With r²SCAN, we obtain for an O atom (bonded to 2 Ga and 1 Zn; 2.67 Å from the defect) at an O vacancy (charge +2; the missing O was bonded to 3 Ga; nearest metals Ga at 2.5 Å, Ga at 3.3 Å, Zn at 3.3 Å, Zn at 3.4 Å and Ga at 3.5 Å) in a-GaZnO (Ga:Zn = 2:1) (remark: such values missed their lab check; a learned potential made the glass; includes a lasting rearrangement of the glass) an electric quadrupole coupling constant C_Q of the O-17 nucleus of 5.72 MHz and an electric field gradient asymmetry parameter of 0.40.
Calculations on a C vacancy defect complexed with a substitutional P impurity at the Si site in 3C-SiC (3C polytype, charge 0, spin 1/2, about Cs symmetry, nucleus: P with 3 C at 1.86 Å, part of the defect, 3.19 Å from the atom with the most spin) with HSE06 yield a net unpaired spin inside the atomic Voronoi polyhedron of 0.017 electrons, a N_p↑ − N_p↓ in the atom's PAW sphere of 0.001 electrons and a d contribution to the site's PAW-sphere spin magnetisation of 0.003 electrons.
Calculations on interstitial O near the interface of HfO2 on Si(001) (0.7 Å into the Si from interface 1, the upper (001) face of Si against HfO2, bonded to 2 Hf + 1 Si at charge 0, bonded to 3 Hf at charge -2) with TASK (remark: one site in one model; one charge is only metastable; includes a wider rearrangement of the stack; its rebonding leaves an atom further out short of a bond; the defect moves or rebonds away from this site; not converged with the cell's size; its depth differs with its charge; the same calculation in HSE06 missed its lab check) yield a 0/-1 trap level above the silicon valence band edge of 2.57 eV.
With rev-vdW-DF2, we obtain for RhCp(CO)2 adsorbed on Rh(211) precovered with 11.2 H per nm² (slab area 1.78 × 10⁻¹⁴ cm² per cell) (remark: this method missed its lab check on clean surfaces; an adsorbate's ring lies on the surface, and has nearly left its metal; a bond is so stretched that an adsorbate may be little more than its pieces; it may split as it lands) an adsorption energy difference from the bare surface (positive if weaker) of 1.12 eV.
With rev-vdW-DF2//r2SCAN+rVV10, we obtain for the reaction H* + H* → H2(g) (recombinative desorption) at two top atoms that face each other across a trough (In-H and Sb-H) on otherwise clean (110)-oriented InSb surface (slab model with a 1.80 nm² lateral cell) (remark: r2SCAN+rVV10 missed its lab check on barriers) an activation energy of 0.47 eV and a reverse barrier from the adsorbed products of 1.23 eV.
With r²SCAN, we obtain for an O atom (bonded to 2 In and 2 Ga; 3.87 Å from the defect) at an O vacancy holding one H (charge -1; as H on metal; the missing O was bonded to 3 In and 1 Ga; nearest metals Ga at 1.5 Å, In at 2.4 Å, In at 2.4 Å, In at 2.5 Å and Ga at 3.6 Å) in a-InGaO (In:Ga = 1:1) (remark: such values missed their lab check; a learned potential made the glass; it may ionize in a larger cell; metals trap two of the electrons, and in HSE06 such forms are almost never as stable as charge +1) an electric quadrupole coupling constant C_Q of the O-17 nucleus of 4.05 MHz and an electric field gradient asymmetry parameter of 0.19.
With rev-vdW-DF2, we obtain for the elementary step *COH → *CO + *H on the Si/Ti-terminated (131) facet of TiSi2 (C54 structure, a < b < c) (remark: this method missed its lab check) a forward barrier E_a,fwd, referenced to the adsorbed reactant of 0.64 eV.
Calculations on InMe3 adsorbed on α-cristobalite SiO2(101) with 4.9 NH2 per nm² (0.61 intact molecules per nm²) with r2SCAN+rVV10 (remark: not checked against measurements; the surface is metastable, as it has a lower form) yield an E_ads (negative for stable adsorption) of -1.15 eV.
With PBEsol on HSE06 geometries, we obtain for Ag on Ga's site in zinc-blende GaAs (F-43m) (charge -1, spin 1/2, about C1 symmetry, nucleus: Ga with 4 As at 2.42 to 2.46 Å, 2.42 Å from the atom with the most spin) (remark: sensitive to the k-mesh; the isotropic part lacks core polarization) an isotropic hyperfine parameter a(⁶⁹Ga) of -19.5 MHz and an axial hyperfine coupling constant b of ⁶⁹Ga (with A∥ = a + 2b) of -0.62 MHz.
Calculations on the ligand transfer F* + SiHCl(CH3)2 → Cl* + SiHF(CH3)2, which hands Cl to a top Al atom (originally bonded to 4 F and 2 O) on amorphous-state AlOF (periodic surface cell, 1.39 nm² in area) with r2SCAN+rVV10 (remark: not checked against measurements; one site of one small amorphous model; the starting site has a lower form) yield an energy of the most stable bound state found, relative to the separated reactants of -1.45 eV and a reaction energy from the most strongly bound state found to the separated products of 1.39 eV.
Calculations on VP2 (C2/m) (r2SCAN structure, axes b < c < a) with r2SCAN + Boltzmann transport with a constant relaxation time (remark: this method missed its lab check on Hall coefficients for a constant mean free path; a component's sign depends on the scattering that is assumed) yield a 295 K ordinary Hall coeff. (low field, avg. over directions, − for electrons, + for holes) of -52.7 ×10⁻¹⁰ m³/C.
Calculations on an interstitial O at the Σ11 symmetric tilt grain boundary (113)[1-10] in NiSi2 with the fluorite (CaF2) structure (solute coverage of one atom per 0.72 nm²) with r²SCAN (remark: not checked against measurements; it's nearly two separate defects in one place; the fracture surfaces are metastable; the cut leaves faces that lie above the crystal's plain ones) yield a change in Griffith work of interfacial separation per solute atom (Rice-Wang, negative if embrittling), solute kept at the site where cleavage finds it of 1.26 eV, a segregation-induced change in ideal work of fracture per unit area, solute staying at its as-cleaved site of 0.28 J m⁻² and a bulk-to-free-surface segregation energy of an interstitial solute in NiSi2, solute left as cleaved (negative ⇒ segregation favoured) of -0.68 eV.
Calculations on Ir on Ge's site in diamond-cubic Ge (Fd-3m) (charge -1, no free-carrier scattering, 1e20 defects/cm³) with r2SCAN + T-matrix and Boltzmann transport (remark: this method missed its lab check on dopants that give free carriers; rough, as its electronic state depends on the k-points) yield a mean defect-induced phonon scattering rate at 0.5 THz of 2.1 ns⁻¹, a mean defect-induced phonon scattering rate at 1 THz of 490 ns⁻¹, a mean defect-induced phonon scattering rate at 1.5 THz of 41 ns⁻¹, a mean defect-induced phonon scattering rate at 2 THz of 84 ns⁻¹, a mean defect-induced phonon scattering rate at 3 THz of 67 ns⁻¹ and a mean defect-induced phonon scattering rate at 4 THz of 23 ns⁻¹.
Calculations on wurtzite-type AlN with zinc substituted on 16.7% and hafnium on 16.7% of the cation sites ((0001) film, biaxial strain ε = -1%, one Al32Zn8Hf8N48 quasirandom cell, lowest-lying unconstrained +P to −P path found, 48 f.u.) with r2SCAN+rVV10 yield a volume per cation at the transition state of 22.61 Å³, a ratio of lattice constants c/a at the transition state of 1.621 and a calculated bandgap (at the transition state) of 2.29 eV.
Calculations on pyridine adsorbed on AlN(10-10), with one NH2 on each top Al and one H on each top N (1.08 intact molecules per nm²) with r2SCAN+rVV10 yield a deformation energy of the substrate of 0.03 eV, a ΔE_def of the adsorbate of 0.00 eV, an interaction energy of the strained adsorbate and surface in the distortion/interaction analysis of -0.48 eV and a ΔE_c,nl on adsorption (nonlocal dispersion term) of -0.26 eV.
Calculations on a shorted metal-ferroelectric-metal structure of Pca2_1 Hf0.5Zr0.5O2(111) with Ru(0001) as top and bottom electrodes (6 cation planes thick, ordered alloy, hcp Ru strained to fit the film, abrupt single-domain model, polarization counted from cubic fluorite, with Ge in place of all the outermost cations at its top interface, polarized toward the top interface) with LDA on r2SCAN+rVV10 geometries (remark: not checked against measurements; the film became distorted at an interface) yield an out-of-plane E-field in the film (negative if depolarizing) of 3.1 MV/cm.